We ran r2SCAN meta-GGA on intermetallic WRh<sub>2</sub>Al (space group #139) and found that its E<sub>f</sub> is -0.4 eV atom⁻¹. When scandium gallium nitride (Sc<sub>4</sub>GaN<sub>5</sub>) (space group #71) is calculated with r2SCAN meta-GGA, the E<sub>f</sub> is -1.8 eV atom⁻¹. We ran PET-OMat-S (machine-learned potential) on cesium manganese selenide (CsMnSe<sub>2</sub>) (space group #119) and found that its E<sub>f</sub> is -0.7 eV atom⁻¹. We ran HSE12s on cubic NNb and found that its calculated band-gap energy is 0.0 eV. Experiment gives it a band gap of 0 eV (δ, cubic, a metal, no gap). We ran DFT (PBEsol) on Ge<sub>3</sub>Si<sub>8</sub>Sn (space group #156) and found that its min. optical phonon freq. at Γ (imag. as negative) is 46.70 cm⁻¹, its average κ<sub>L</sub> at 300 K is 36.18 W/(m·K), its lattice thermal conductivity κ<sub>⊥</sub> (normal to c) at 300 K is 45.09 W/(m·K) and its lattice thermal conductivity (κ<sub>xx</sub> + κ<sub>yy</sub> + κ<sub>zz</sub>)/3 at 300 K with one isotope per element is 41.38 W/(m·K). When intermetallic Y<sub>2</sub>Rh<sub>2</sub>Cu (space group #71) is calculated with PET-OMat-S (machine-learned potential), the G<sub>VRH</sub> is 33.38 GPa, the Young's modulus (Voigt–Reuss–Hill average) is 90.49 GPa, the isotropic Poisson ratio (VRH) is 0.355, the longitudinal sound speed in the polycrystalline material is 4.430 km s⁻¹, the v<sub>t</sub> (polycrystal) is 2.097 km s⁻¹ and the θ<sub>D</sub>^el is 260.7 K. When Cu<sub>2</sub>GaInO<sub>2</sub>Se<sub>2</sub> (space group #42) is calculated with HSE06 hybrid DFT, the mean atomic volume is 17 Å³ per atom. We ran PET-MAD-S 1.6+D3(BJ) (machine-learned potential) on InGaSTe (space group P-3m1) (-1.5% biaxial strain in the (0001) plane) and found that its mean atomic volume is 27 Å³ per atom. When magnesium mercury telluride (MgHg<sub>2</sub>Te<sub>3</sub>) (space group #44) (2 GPa) is calculated with OFR2, the mean atomic volume is 33 Å³ per atom. When intermetallic NiCu<sub>3</sub> (space group #123) is calculated with DFT-LDA, the D(E) averaged from about 0.2 eV below to about 0.2 eV above E<sub>F</sub> is 0.580 states/eV per atom and the average Fermi velocity is 4.867 10⁵ m/s. When CaY2InO (space group P4/mmm) is calculated with DFT (PBEsol), the elastic constant C<sub>33</sub> is 133.1 GPa, the elastic constant C<sub>44</sub> is 58.16 GPa, the ħω_p (directional average) is 3.007 eV, the bare in-plane plasma frequency ω<sub>p</sub>,ab is 3.269 eV, the c-axis Drude plasma frequency is 2.400 eV and the ρ × λ (directional average) is 23.38 10⁻¹⁶ Ω m². When Ta (space group Im-3m) (+6.75% shear strain between [110] and [001]) is calculated with mBEEF, the D(E) averaged from about 0.2 eV below to about 0.2 eV above E<sub>F</sub> is 1.345 states/eV per atom, the average Fermi velocity is 6.050 10⁵ m/s, the strain energy is 16.25 meV per atom and the tangential stress is 3.871 GPa.